{"compound": "Cu2NiAlSe4", "space_group": "I-4, no. 82", "method": "r²SCAN", "net magnetization [μB per atom]": 0.00}
{"compound": "Co3In", "space_group": "P21/m, no. 11", "method": "r²SCAN", "remark": "the magnetic order is undecided", "net magnetization [μB per atom]": 1.31}
{"compound": "FeAlSi", "space_group": "P4/nmm, no. 129", "method": "r²SCAN", "net magnetization [μB per atom]": 0.00}
{"compound": "AgMo(PO4)F2", "space_group": "P-1, no. 2", "method": "r2SCAN+rVV10", "net magnetization [μB per atom]": 0.00}
{"compound": "YAuF6", "space_group": "P4/ncc", "method": "r2SCAN+rVV10", "net magnetization [μB per atom]": 0.00}
{"compound": "Cu5NbO4", "space_group": "P1, no. 1", "method": "r²SCAN", "net magnetization [μB per atom]": 0.00}
{"compound": "AuGeN", "space_group": "C2/m, no. 12", "method": "r²SCAN", "net magnetization [μB per atom]": 0.00}
{"compound": "SiNBr", "space_group": "Pbca, no. 61", "method": "rev-vdW-DF2", "net magnetization [μB per atom]": 0.00}
{"compound": "NiS2", "space_group": "P-3m1, no. 164", "method": "r2SCAN+rVV10", "net magnetization [μB per atom]": 0.00}
{"compound": "BeSi2Sb2", "space_group": "I-4, no. 82", "method": "r2SCAN+rVV10", "net magnetization [μB per atom]": 0.00}
{"compound": "NaPb", "space_group": "R-3m", "method": "r2SCAN+rVV10", "net magnetization [μB per atom]": 0.00}
{"compound": "BiNbSbSe6", "space_group": "P1, no. 1", "method": "r2SCAN+rVV10", "net magnetization [μB per atom]": 0.00}
{"compound": "Fe4GeO8", "space_group": "R3m, no. 160", "method": "r²SCAN", "net magnetization [μB per atom]": 0.77}
{"compound": "Ti8OsCu2Te", "space_group": "P-1, no. 2", "method": "HSE06+D3", "net magnetization [μB per atom]": 0.00}
{"compound": "CuInZrTe4", "space_group": "P3m1, no. 156", "method": "r2SCAN+rVV10", "net magnetization [μB per atom]": 0.00}
{"compound": "MgBe3O4", "space_group": "Pca21, no. 29", "method": "HSE", "net magnetization [μB per atom]": 0.00}